Formula & Symmetry & Theory & Result \\
\hline
tetragonal intermetallic Hf$_5$Ru$_4$Ag & P4/mmm, No. 123 & DFT (r2SCAN) & formation energy from the elements -0.67 eV/atom \\
trigonal lead indium chromium chloride (PbInCrCl$_6$) & P312, No. 149 & r²SCAN+U+rVV10 shifted to the HSE06 gap & refractive index extrapolated to infinite wavelength 2.06; optical permittivity ε$_{opt}$ 4.25; RI at 589 nm 2.27; static electronic birefringence 0.036; Δn at 589 nm 0.009; E$_{onset}$ (direct absorption, α = 1/μm) 2.46 eV \\
tetragonal cerium silver arsenide (CeAgAs$_2$) & P4/nmm, No. 129 & DFT (r2SCAN) & mean atoms-in-molecules (AIM) charge on Ce 1.61 e; mean atoms-in-molecules (AIM) charge on Ag 0.02 e; mean atoms-in-molecules (AIM) charge on As -0.81 e \\
orthorhombic intermetallic Ti$_2$Zn$_3$Ga & Pmm2, No. 25 & DFT (r2SCAN) & imaginary dielectric function ε$_2$ (interband only) at 0.5 eV 34; imaginary dielectric function ε$_2$ (interband only) at 0.75 eV 33; imaginary dielectric function ε$_2$ (interband only) at 1 eV 34; imaginary dielectric function ε$_2$ (interband only) at 1.25 eV 30; imaginary dielectric function ε$_2$ (interband only) at 1.5 eV 23; imaginary dielectric function ε$_2$ (interband only) at 2 eV 15 \\
rhombohedral intermetallic Ca$_3$LaAl$_8$ & R3m, No. 160 & DFT (r2SCAN) & intraband plasma frequency 4.17 eV; rms Fermi velocity ⟨v_F²⟩^(1/2) 5.96 ×10⁵ m/s; bulk resistivity × electron mean free path 17.4 ×10⁻¹⁶ Ω m²; lowest free-carrier plasma energy 3.83 eV; largest principal plasma frequency 4.33 eV; ρλ product along the best axis 16.2 ×10⁻¹⁶ Ω m² \\
HgAcCsSe3 & Cmcm & r²SCAN+rVV10 & cesium electric field gradient (V$_{zz}$) 1.41 ×10²¹ V/m²; η$_Q$(Cs) 0.25; Cs NQCC (absolute value) 0.117 MHz; Cs NQR frequency ν$_{NQR}$ (highest line) 0.025 MHz; actinium electric field gradient (V$_{zz}$) -6.55 ×10²¹ V/m²; η$_Q$(Ac) 0.56 \\
hexagonal lutetium germanide (Lu$_5$Ge$_3$) & P6$_3$/mcm, No. 193 & DFT (r2SCAN) & free-carrier plasma energy without interband screening 2.06 eV; lowest of the three principal unscreened plasma energies 1.99 eV; lowest-energy plasmon 15.61 eV; α$_s$ (opaque sample) 52 %; luminous transmittance T$_{lum}$ for a 10 nm thin film 23 %; width of the hyperbolic frequency range 0.00 eV \\
triclinic C$_{14}$H$_{12}$Cl$_2$N$_2$O & P$\bar{1}$, No. 2 & r²SCAN+rVV10 & average volume per atom 10.4 Å³ per atom \\
tetragonal intermetallic CoAuSn$_4$ & P4/mmm, No. 123 & DFT (r2SCAN) & 5p-projected electron count per Sn site in the occupied bands 2.6; DOS-weighted average of E − E$_F$ over occupied Sn 5p states -3.87 eV \\
Mg2Rh3Ga5 & C2/c & DFT (r2SCAN) & resistivity × MFP, worst axis 35.4 ×10⁻¹⁶ Ω m² \\
tetragonal intermetallic Rh$_5$IrZn$_4$ & P4/mmm, No. 123 & DFT (r2SCAN) & free-carrier plasma energy without interband screening 5.07 eV; lowest of the three principal unscreened plasma energies 3.18 eV; lowest-energy plasmon 19.36 eV; localized surface plasmon resonance quality factor −ε$_1$/ε$_2$ at 633 nm 0.47; α$_s$ (opaque sample) 30 %; luminous transmittance T$_{lum}$ for a 10 nm thin film 22 % \\
monoclinic C$_8$H$_4$N$_2$S$_2$ & P2$_1$/c, No. 14 & r²SCAN+rVV10 & distance between the nearest carbon and hydrogen atoms 1.08 Å; distance between the nearest carbon and nitrogen atoms 1.29 Å; distance between nearest carbon atoms 1.39 Å; distance between the nearest carbon and sulfur atoms 1.73 Å \\
trigonal intermetallic SrMg$_2$InSn$_2$ & P$\bar{3}$m1, No. 164 & DFT (r2SCAN) & bulk modulus B$_0$ 39 GPa \\
tetragonal Cs (cesium) & I4$_1$/amd, No. 141 & DFT (r2SCAN) & 5p-projected electron count per Cs site in the occupied bands 6.0; DOS-weighted average of E − E$_F$ over occupied Cs 5p states -11.39 eV \\
rhombohedral BaCr$_3$B$_4$O$_{12}$ & R32, No. 155 & r²SCAN+U & 2p-projected electron count per O site in the occupied bands 5.0; DOS-weighted average of E − E$_F$ over occupied O 2p states -3.63 eV \\
PbCdMnF6 & P-31c & r²SCAN+U & 6s-projected electron count per Pb site in the occupied bands 1.9; occupied Pb 6s band centre relative to the VBM -5.81 eV; 6p-projected electron count per Pb site in the occupied bands 0.6; occupied Pb 6p band centre relative to the VBM -4.79 eV; 4d-projected electron count per Cd site in the occupied bands 10; occupied Cd 4d band centre relative to the VBM -7.20 eV \\
orthorhombic scandium cobalt sulfide (Sc$_7$Co$_2$S$_2$) & Imm2, No. 44 & DFT (r2SCAN) & mean Bader basin volume V$_{Bader}$ of Sc 13.1 Å^3; mean Bader basin volume V$_{Bader}$ of Co 30.0 Å^3; mean Bader basin volume V$_{Bader}$ of S 25.3 Å^3 \\
monoclinic potassium cadmium antimonide (K$_2$CdSb$_2$) & C2/m, No. 12 & r²SCAN+rVV10 & intraband plasma frequency 0.48 eV; rms Fermi velocity ⟨v_F²⟩^(1/2) 2.66 ×10⁵ m/s; bulk resistivity × electron mean free path 600 ×10⁻¹⁶ Ω m²; lowest free-carrier plasma energy 0.25 eV; largest principal plasma frequency 0.65 eV; ρλ product along the best axis 336 ×10⁻¹⁶ Ω m² \\
orthorhombic intermetallic Mn$_3$Rh & Immm, No. 71 & DFT (r2SCAN) & mean Bader basin volume V$_{Bader}$ of Mn 12.3 Å^3; mean Bader basin volume V$_{Bader}$ of Rh 19.1 Å^3 \\
rhombohedral strontium cobalt fluoride (SrCoF$_6$) & R$\bar{3}$, No. 148 & r²SCAN+U & VBM offset between the two spin channels 0.41 eV; energy of the other spin channel's band edge above the conduction band minimum 0.56 eV \\
monoclinic potassium erbium scandium selenide (K$_3$Er$_2$ScSe$_6$) & C2/m, No. 12 & r²SCAN+rVV10 & electron effective mass 0.63 m_0 \\
hexagonal intermetallic Mg$_3$Cu$_2$AgIn$_3$ & P$\bar{6}$2m, No. 189 & DFT (r2SCAN) & L* 92; redness (a*) -2; b* coordinate in CIELAB colour space -1; C*$_{ab}$ 2 \\
Li2PdP2O7 & Imma & r²SCAN + SOC & E$_g$ (r2SCAN+SOC) 1.30 eV \\
monoclinic scandium zirconium arsenide (ScZr$_2$As$_3$) & C2/m, No. 12 & DFT (r2SCAN) & imaginary dielectric function ε$_2$ (interband only) at 3 eV 13; imaginary dielectric function ε$_2$ (interband only) at 5 eV 10 \\